ωB97M-V//ωB97X-D3(BJ) predicts that cleavage of the ZrHCl2–Cl bond in gas-phase ZrHCl3 (remark: not checked against measurements) has a bond dissociation energy at 0 K of 5.06 eV.
r2SCAN-D4//ωB97X-D3(BJ) gives cleavage of the TiClBr2–Cl bond in gas-phase TiCl2Br2 (remark: not checked against measurements) a bond dissociation energy at 0 K of 4.16 eV.